Formula	Space group	Case	Functional	Remark	Result
amorphous SiO2 surface model (OH coverage = 4.1 nm⁻²)	-	band of the symmetric C-H stretch of CH2 bonded to C and N (one mode per cell) at the reacting site after the step O-H* + O-Hf(NEtMe)3* → (O)2Hf(NEtMe)2* + HNEtMe (earlier: Hf(NEtMe)4 binds at O-H and loses NEtMe as HNEtMe), 1.5 nm² surface cell	DFT (PBEsol)	not checked against measurements; one small patch, and a learned potential made the glass; the product may have lower forms	infrared intensity per cell for polarization perpendicular to the surface 11 km/mol
OH⁻-mediated In–Sb bond scission in the InSb model cluster In(OH)2(H2O)-SbH2 in water	-	reactants plus 3 explicit H2O, etchant conc. 1 M, hydrolysis route	ωB97M-V/SMD//B3LYP-D4	this method missed its lab check; includes the metal's uptake of water; the metal may hold too few waters	electronic energy of the pre-reaction complex with respect to the separated reactants -117.5 kJ mol⁻¹; electronic energy of the intermediate relative to the separated reactants (with the bond broken and no new group other than water on the metal) -22.2 kJ/mol; electronic energy change from the isolated reactants to transition state 2 (hydrogen transfer) 28.1 kJ mol⁻¹; E_elec(PC) rel. to isolated reactants -42.0 kJ mol⁻¹
aqueous cleavage of the Si-O bond of Si(OCH3)2(CH2OC(O)(C(CH3)(=CH2)))-OCH3 by acid hydrolysis with H3O⁺	-	3 additional explicit water molecules, 1 M etchant, associative mechanism	r2SCAN-D4/SMD//B3LYP-D4	this method missed its lab check; probably too high, as the hydronium must stay beside the bond	G(reactant complex) − G(separated reactants) at 25 °C 7.1 kJ mol⁻¹; G(TS1) − G(separated reactants) for Si–O bond formation with H transfer at 25 °C 63.1 kJ mol⁻¹; ΔG of the first intermediate (adduct) vs. separated reactants at 25 °C 53.6 kJ mol⁻¹; Gibbs free energy of the second intermediate (adduct) relative to the separated reactants at 25 °C 52.0 kJ mol⁻¹; ΔG_TS2 (Si-O breaking + H transfer, T = 25 °C, relative to the free reactants) 60.2 kJ mol⁻¹; Gibbs energy ΔG of the post-reactive complex relative to the reactants at infinite separation (25 °C) 4.2 kJ mol⁻¹
low-density amorphous InGaZnO4 (5.53 g/cm³)	-	O atom (bonded to 2 In, 1 Ga and 1 Zn at 1.85 to 2.30 Å), pristine structure from quench run 8	LAK on r2SCAN geometries	such values missed their lab check; a learned potential made the glass	¹⁷O C_Q 3.38 MHz
gas-phase dissociation ZnMeBr⁺ → ZnMe + Br⁺	-	-	ωB97M-V//ωB97X-D3(BJ)	not checked against measurements	dissociation energy at 0 K 5.64 eV
hydroxyl-terminated beta-Ga2O3 (010) surface carrying 5.8 OH/nm² at terminal sites and 5.8 OH/nm² at bridging sites	-	C atom (in C6H6N; bonded to H and 2 C; one of 5 alike) of the adsorbed product of the step OH* + aniline → NHPh* + H2O, adsorption density 0.73 nm⁻²	PBEsol ΔSCF on r2SCAN+rVV10 geometries	its lab check passed, but had no case like this; the product may have lower forms	C 1s binding energy (referenced to the vacuum level of the adsorbate-free surface, calibrated to one measured line) 288.75 eV
amorphous oxide with a metal composition of In:Ga:Zn = 5:1:6	-	H atom (neighbours Zn at 1.66 Å (which has 3 O), In at 2.03 Å (4 O); nearest O at 2.59 and 2.62 Å) at interstitial H (charge -1; as H on metal; nearest metals Zn at 1.7 Å, In at 2.0 Å, In at 2.6 Å, Zn at 3.0 Å and Ga at 3.1 Å)	HSE06 on r2SCAN geometries	such values missed their lab check, which had only other elements; a learned potential made the glass; usually not the lowest form at this charge	C_Q (e²qQ/h) of ²H 0.059 MHz; EFG tensor asymmetry 0.35
silylation channel of the gas-phase ZrCl4 + SiHCl3 reaction leading to Zr(SiCl3)Cl3 + HCl	-	-	ωB97M-V//ωB97X-D3(BJ)	not checked against measurements	ΔH_rxn at 298 K 188.3 kJ mol⁻¹; molar Gibbs energy change on reaction at 100 °C and a pressure of 1 bar 189.9 kJ mol⁻¹; molar Gibbs energy change on reaction at 200 °C and a pressure of 1 bar 191.1 kJ mol⁻¹; molar Gibbs energy change on reaction at 300 °C and a pressure of 1 bar 192.4 kJ mol⁻¹; molar Gibbs energy change on reaction at 400 °C and a pressure of 1 bar 193.7 kJ mol⁻¹
clean Si(100)-p(2×2) with buckled dimers	-	GeH4 adsorbed, lateral cell area 1.18 nm², under 10 Pa of gas	transition-state theory on HSE06-D3(BJ)//r2SCAN+rVV10	not checked against measurements	log10(θ) at adsorption-desorption equilibrium for the intact molecule, 250 °C, reactions ignored -5.4
tetragonal (P42/nmc) phase of Hf0.5Zr0.5O2 doped with Ca on 3.12% of cation sites, with 1.56% of the O sites vacant for charge compensation	-	lattice-matched to the polar phase's (001) plane under 0% biaxial strain, own minimum-energy orientation, cation disorder from a single Zr16Hf15CaO63 SQS	DFT-LDA	not checked against measurements	direction-averaged optical permittivity 5.31
gaseous TeI2	-	-	PBE0-D3(BJ)	-	Te-I bond length (central atom to ligand) 2.681 Å; IAO charge on the central Te 0.21 e; q(Te) of the central atom from Bader analysis 0.36 e
cleavage of the Al–O bond by H2O2 (O–O bond retained) in water for the AlF2(H2O)-OAl(OH)2(H2O) cluster model of Al2O3	-	pathway with the entering group first bound to the metal, at 1 M etchant with 3 more explicit waters	ωB97M-V/SMD//B3LYP-D4	this method missed its lab check; the change with temperature is unreliable; the metal has fewer neighbors than in many solids, so may react far more easily than its film; the metal may hold too few waters; ωB97M-V's barriers on metals are below measured ones; forms with a further bridge, which can be much lower, were left out	largest free energy barrier at 80 °C measured from the reactants or any preceding minimum 53.6 kJ mol⁻¹; log10(k_Eyring/s⁻¹) per bond at 80 °C with 1 mol/L etchant 4.9
fluorinated α-Al2O3(0001), with 10.2 F per nm²	-	reaction AlI2* + F* → Al vacancy + AlFI2(g) at a top Al atom (originally bonded to 3 F and 3 O), in a rebuilt form of the surface, 1.37 nm² cell	rev-vdW-DF2//r2SCAN+rVV10	not checked against measurements; a state may be metastable; the starting site has a lower form; the surface has many rebuilt forms, and lower ones may exist	desorption energy of the volatile etch product 4.06 eV
otherwise clean Si0.5Ge0.5(001)-2×1 with its in-plane lattice constant fixed to that of Si (strain −2.0%)	-	reaction GeH2* → GeH* + H* (decomposition of an adsorbed fragment; the group's H moves to a surface Si atom that is two bonds from its site) bridging the two atoms of one dimer (Si and Si), 2.36 nm² supercell	r2SCAN+rVV10	one random arrangement of the alloy	length of the newly formed H-Si bond in the product 1.49 Å
the reaction CH2CH2OH* → CH2CHOH* + H* on Ru(0001)	-	-	r2SCAN+rVV10//rev-vdW-DF2	the same calculation in rev-vdW-DF2 missed its lab check	forward barrier Ea,fwd, referenced to the adsorbed reactant 0.43 eV
monoclinic hafnium oxide	P21/c	Ti atom occupying a Hf lattice site (TiHf), q = -2, S = 1, approximate C1 symmetry	PBEsol on HSE06 geometries	-	integrated spin density summed over all Hf sites 0.28 electrons; integrated spin density summed over all O sites 0.35 electrons; integrated spin density summed over all Ti sites 1.38 electrons
P21/c Hf0.5Zr0.5O2 with 6.25% of the cations replaced by Ga, charge-balanced by O vacancies at 1.56% site concentration	-	lattice-matched to the polar phase's (111) plane under -2% biaxial strain, own minimum-energy orientation, cation disorder from a single Hf15Zr15Ga2O63 SQS	r2SCAN+rVV10	the monoclinic phase is strongly distorted	density 7.879 g/cm^3; effective polar-mode frequency 303 cm^-1
gaseous SiH2I	-	name: iodosilyl radical	PBE0-D3(BJ)//ωB97X-D3(BJ)	not checked against measurements	vertical IE 8.47 eV; vertical electron affinity 1.32 eV; AEA 2.07 eV; VDE (anion) 2.61 eV
free-standing Hf0.5Zr0.5O2 slab (parent phase: polar orthorhombic Pca21, orientation: (111), cation layers: 4)	-	adsorbate-free, polar along c, Hf and Zr ordered in alternate layers	PBEsol on r2SCAN+rVV10 geometries	not checked against measurements; includes the effect of the field from its faces' net charge	slab energy in excess of the bulk crystal divided by the total area of both surfaces 1.322 J m-2; E − E(bulk monoclinic P21/c) 523.2 meV per cation
isolated neutral H–P atom pair	-	lowest electronic state found, positive when P carries the partial positive charge	scalar-relativistic r2SCAN	-	dipole moment at R = 1.2 Å -0.70 D
4H-silicon carbide	-	Co atom occupying a C lattice site (CoC), 4H, Co_C(k), q = -1, Co atom relaxed off-site, akin to an Co_i–vacancy complex	HSE06 (partly with r2SCAN force constants) + T-matrix	not checked against measurements; the defect's scattering is probably a little low; a weak resonance can come from the cell's size; from a small supercell, whose images affect the defect strongly	resonance frequency for phonon scattering 5.2 THz
bond-breaking step that turns adsorbed CH3NHCHCH into adsorbed CH3NCHCH plus hydrogen adatom on Co/Si-terminated CoSi(100)	-	-	RPBE//rev-vdW-DF2	-	forward barrier Ea,fwd, referenced to the adsorbed reactant 0.95 eV
gas-phase dissociative electron attachment e⁻ + ZnH(tBu) → Zn(tBu)⁻ + H	-	-	PBE0-D3(BJ)//ωB97X-D3(BJ)	not checked against measurements	0 K thermochemical limit for the reaction 2.21 eV
H2 adsorbed on bare anatase TiO2(101)	-	coverage 0.86 per nm², intact	r2SCAN+rVV10	-	adsorption-induced deformation energy of the surface 0.01 eV; E(adsorbate in adsorbed geometry) − E(relaxed free adsorbate) 0.00 eV; interaction energy of the deformed adsorbate and surface -0.17 eV; non-local dispersion part of the adsorption energy -0.05 eV; ΔZPE_ads 0.09 eV; highest harmonic wavenumber of the adsorbate 4319 cm^-1